DFT results

CaMn3V4O12 (space group Im-3), Cr substituting for V, 1 in 8 / r²SCAN / ΔE_sub: 0.75 eV
trigonal ZrSnS₃Se (space group P3m1), Sb-for-Sn substitution (site 1 of 2), 1 of 6 replaced / HSE06+D3(BJ) (remark: doubtful: it includes the strain energy of another functional's geometry) / ΔE_sub: 1.34 eV
tetragonal Zr₂TiGeO₈ (space group I-4), Sb-for-Ge substitution, 1 of 4 replaced / r²SCAN (remark: doubtful) / ΔE_sub: 3.21 eV
triclinic bismuth orthoniobate, Ag-for-Bi substitution (6-fold site), 1 of 4 replaced / HSE06 / ΔE_sub: 4.78 eV
monoclinic ScInGaN₃ (space group Cc), Ti-for-Sc substitution, 1 of 6 replaced / HSE06 / ΔE_sub: 1.53 eV
Ti3Pt (space group Pm-3n), Mo substituting for Ti, 1 in 24 / SevenNet-0 (machine-learned potential) / ΔE_sub: -0.12 eV
monoclinic titanium trisulphide (space group P2₁/m), Sc-for-Ti substitution, 1 of 8 replaced / PET-MAD-S 1.6+D3(BJ) (machine-learned potential) / ΔE_sub: -0.58 eV
hexagonal CaMg₃ (space group P6₃/mmc), Hf-for-Ca substitution, 1 of 12 replaced / optB88-vdW (remark: doubtful: it includes the strain energy of another functional's geometry) / ΔE_sub: 1.13 eV
D019 WIr₃ (space group P6₃/mmc), Zr-for-W substitution, 1 of 6 replaced / PBEsol / ΔE_sub: -1.69 eV
Ruddlesden-Popper K₃Zn₂F₇, Ca-for-K substitution (12-fold site), 1 of 6 replaced / HSE06 (remark: doubtful: it includes the strain energy of another functional's geometry) / ΔE_sub: 0.63 eV
LiNbO3-type zinc metatitanate (space group R3c), Ni-for-Ti substitution, 1 of 8 replaced / r²SCAN+rVV10 / ΔE_sub: 8.09 eV
VW3N4 (space group Pmm2), Bi substituting for W (site 1 of 3), 1 in 12 / PBEsol / ΔE_sub: 5.04 eV
monoclinic Pt₃In (space group C2/m), Pb-for-In substitution, 1 of 8 replaced / PBEsol / ΔE_sub: 1.41 eV
tetragonal lead diselenide (space group I4/mcm), W-for-Pb substitution, 1 of 8 replaced / HSE06 (remark: doubtful: it includes the strain energy of another functional's geometry) / ΔE_sub: 3.79 eV
trigonal BaTlAs (space group P3m1), Pt-for-Tl substitution, 1 of 9 replaced / r²SCAN+D3(BJ) (remark: doubtful: it includes the strain energy of another functional's geometry) / ΔE_sub: 0.33 eV
rhombohedral molybdenum triboride (space group R-3m), C-for-B substitution, 1 of 24 replaced / PET-OMat-S (machine-learned potential) / ΔE_sub: 1.06 eV
Sc3Pd2Al3Si (space group P31m), Au substituting for Pd, 1 in 12 / HSE06 (remark: doubtful: it includes the strain energy of another functional's geometry) / ΔE_sub: 0.72 eV
rhombohedral Zr₃Pd₄ (space group R-3), Cu-for-Pd substitution (site 2 of 3), 1 of 16 replaced / r²SCAN / ΔE_sub: 1.17 eV
thortveitite (scandium pyrosilicate) (space group C2/m), Se-for-Sc substitution, 1 of 8 replaced / PBEsol / ΔE_sub: 9.87 eV
monoclinic CrPd₃Au₂ (space group P2/m), vanadium-for-Cr substitution, 1 of 4 replaced / HSE06 (remark: doubtful: it includes the strain energy of another functional's geometry) / ΔE_sub: -0.79 eV
rhombohedral HgZn₅S₄Te₂ (space group R3), Sb-for-S substitution (site 1 of 2), 1 of 8 replaced / MACE-MPA-0 (machine-learned potential) / ΔE_sub: 1.80 eV
rhombohedral BaBiO3 (space group R-3), Ga substituting for Bi (site 1 of 2), 1 in 6 / HSE06 / ΔE_sub: -1.30 eV
monoclinic BaSr₃Zr₄O₁₂ (space group Pm), Nb-for-Zr substitution (site 1 of 2), 1 of 8 replaced / optPBE-vdW (remark: doubtful: it includes the strain energy of another functional's geometry) / ΔE_sub: 2.82 eV
triclinic In₃P₂As (space group P1), Si-for-P substitution (site 1 of 3), 1 of 12 replaced / SevenNet-0 (machine-learned potential) / ΔE_sub: 1.03 eV
Cd2GeAs4 (space group Pnma), In substituting for Cd, 1 in 8 / PBEsol (remark: doubtful) / ΔE_sub: 0.29 eV
CsMg2Cd2As3 (space group Pmmm), Ag substituting for Cd, 1 in 8 / PBEsol / ΔE_sub: 0.73 eV
cubic perovskite CsYbBr₃, I-for-Br substitution, 1 of 24 replaced / r²SCAN / ΔE_sub: 0.73 eV
monoclinic Zr₅AlPb₂ (space group C2/c), Ga-for-Al substitution, 1 of 4 replaced / r²SCAN+SOC (remark: doubtful: it includes the strain energy of another functional's geometry) / ΔE_sub: -0.34 eV
HfZrZn2 (space group P4/mmm), Na substituting for Zr, 1 in 8 / r²SCAN+D3(BJ)-ATM (remark: doubtful) / ΔE_sub: 1.74 eV
rhombohedral TlGaF₆ (space group R-3), Hg-for-Tl substitution, 1 of 4 replaced / HSE06 / ΔE_sub: 4.08 eV
rhombohedral BiRhF₆ (space group R-3), Hf-for-Bi substitution, 1 of 4 replaced / PET-OMat-S (machine-learned potential) / ΔE_sub: -5.74 eV
TlInBr3 (space group R3), Al substituting for Tl (site 1 of 2), 1 in 6 / HSE06 / ΔE_sub: 1.70 eV